Simulation summary

compound; symmetry; theory; result
RbScTi2O6; C2/c; r²SCAN + SOC; "hole-band spin splitting 0.00 meV; linear-in-k valence-band spin-splitting parameter 0.00 eV Å; SOC-induced conduction-band spin splitting 0.00 meV; spin-splitting coefficient α for conduction electrons 0.00 eV Å"
Hf1 N4 Sr4; P-1; r²SCAN + SOC; "hole-band spin splitting 0.00 meV; linear-in-k valence-band spin-splitting parameter 0.00 eV Å; SOC-induced conduction-band spin splitting 0.00 meV; spin-splitting coefficient α for conduction electrons 0.00 eV Å"
F9 Mo1 O1 Sb1; P2_1/c; r²SCAN + SOC; "hole-band spin splitting 0.00 meV; linear-in-k valence-band spin-splitting parameter 0.00 eV Å; SOC-induced conduction-band spin splitting 0.00 meV; spin-splitting coefficient α for conduction electrons 0.00 eV Å"
MgTa2S4; Imm2; r²SCAN + SOC; "hole-band spin splitting 0.00 meV; SOC-induced conduction-band spin splitting 88 meV"
K2CeBr4Cl2; C2/m; r²SCAN + SOC; "hole-band spin splitting 0.00 meV; linear-in-k valence-band spin-splitting parameter 0.00 eV Å; SOC-induced conduction-band spin splitting 0.00 meV; spin-splitting coefficient α for conduction electrons 0.00 eV Å"
palladium sulfate; P4_2/m; r²SCAN + SOC; "hole-band spin splitting 0.00 meV; linear-in-k valence-band spin-splitting parameter 0.00 eV Å; SOC-induced conduction-band spin splitting 0.00 meV; spin-splitting coefficient α for conduction electrons 0.00 eV Å"
Br2 I2 K2 Sn1; C2/m; r²SCAN + SOC; "hole-band spin splitting 0.00 meV; linear-in-k valence-band spin-splitting parameter 0.00 eV Å; SOC-induced conduction-band spin splitting 0.00 meV; spin-splitting coefficient α for conduction electrons 0.00 eV Å"
Na2ZrTeS2; C2/m; r²SCAN + SOC; "hole-band spin splitting 0.00 meV; linear-in-k valence-band spin-splitting parameter 0.00 eV Å; SOC-induced conduction-band spin splitting 0.00 meV; spin-splitting coefficient α for conduction electrons 0.00 eV Å"
Br2 Cs2 I2 Mg1; I4/mmm; r²SCAN + SOC; "hole-band spin splitting 0.00 meV; linear-in-k valence-band spin-splitting parameter 0.00 eV Å; SOC-induced conduction-band spin splitting 0.00 meV; spin-splitting coefficient α for conduction electrons 0.00 eV Å"
CsAsS; C2/m; r²SCAN + SOC; "hole-band spin splitting 0.00 meV; linear-in-k valence-band spin-splitting parameter 0.00 eV Å; SOC-induced conduction-band spin splitting 0.00 meV; spin-splitting coefficient α for conduction electrons 0.00 eV Å"
Mo3 S6 Se2 W1; P3m1; r²SCAN + SOC; "hole-band spin splitting 0.00 meV; SOC-induced conduction-band spin splitting 3 meV"
gallium arsenate; I4_1md; r²SCAN + SOC; "hole-band spin splitting 0.00 meV; SOC-induced conduction-band spin splitting 0.00 meV"
Cl3 Ir1 Te6; R-3c; r²SCAN + SOC; "hole-band spin splitting 0.00 meV; linear-in-k valence-band spin-splitting parameter 0.00 eV Å; SOC-induced conduction-band spin splitting 0.00 meV; spin-splitting coefficient α for conduction electrons 0.00 eV Å"
Au1 Sc1 Te2; P-42_1m; r²SCAN + SOC; "hole-band spin splitting 34 meV; linear-in-k valence-band spin-splitting parameter 0.91 eV Å; SOC-induced conduction-band spin splitting 10 meV"
alpha-rubidium azide; -; r²SCAN + SOC; "hole-band spin splitting 0.00 meV; linear-in-k valence-band spin-splitting parameter 0.00 eV Å; SOC-induced conduction-band spin splitting 0.00 meV; spin-splitting coefficient α for conduction electrons 0.00 eV Å"
As1 Ba2 Sb1 Sn1; P2_1/m; r²SCAN + SOC; "hole-band spin splitting 0.00 meV; linear-in-k valence-band spin-splitting parameter 0.00 eV Å; SOC-induced conduction-band spin splitting 0.00 meV; spin-splitting coefficient α for conduction electrons 0.00 eV Å"